Q: What does HSE06 on r2SCAN geometries give for an In atom (bonded to 6 O; 2.22 Å from the defect) at an O vacancy (charge +2; the missing O was bonded to 4 In; nearest metals In at 2.2 Å, In at 2.3 Å, In at 2.3 Å, In at 2.5 Å and In at 3.6 Å) in amorphous In-Ga-O with In:Ga = 2:1 (remark: such values missed their lab check, which had only other elements; a learned potential made the glass)?
A: The QCC C_Q for In-115 is 225 MHz.

Task: estimate the r2SCAN meta-GGA result for an In atom (bonded to 5 O; 2.18 Å from the defect) at an O vacancy (charge +2; the missing O was bonded to 1 In and 2 Ga; nearest metals Ga at 2.2 Å, In at 2.2 Å, Ga at 2.8 Å, Zn at 3.0 Å and In at 3.1 Å) in amorphous In-Ga-Zn oxide (In:Ga:Zn = 2:3:1) (remark: such values missed their lab check, which had only other elements; a learned potential made the glass).
Answer: QCC C_Q for In-115 330 MHz and asymmetry η<sub>Q</sub> of the quadrupole coupling tensor 0.89

Task: estimate the r2SCAN meta-GGA result for an In atom (bonded to 5 O; to 6 O without the defect; 3.66 Å from the defect) at interstitial H (charge -1; as a hydroxyl; nearest metals In at 2.5 Å, In at 2.6 Å, In at 2.8 Å, In at 2.9 Å and In at 3.3 Å) in am-In<sub>2</sub>O<sub>3</sub> (remark: such values missed their lab check, which had only other elements; a learned potential made the glass; it may ionize in a larger cell; metals trap two of the electrons, and in HSE06 such forms are almost never as stable as charge +1; the sign means little, as η is near 1).
Answer: QCC C_Q for In-115 201 MHz and asymmetry η<sub>Q</sub> of the quadrupole coupling tensor 0.96

Task: estimate the r2SCAN meta-GGA result for an In atom (bonded to 5 O; 3.98 Å from the defect) at an O vacancy holding one H (charge +1; as H on metal; the missing O was bonded to 3 In; nearest metals In at 1.9 Å, In at 2.0 Å, In at 2.1 Å, In at 3.6 Å and In at 3.7 Å) in amorphous In-Zn-O with In:Zn = 5:1 (remark: such values missed their lab check, which had only other elements; a learned potential made the glass).
Answer: QCC C_Q for In-115 264 MHz and asymmetry η<sub>Q</sub> of the quadrupole coupling tensor 0.59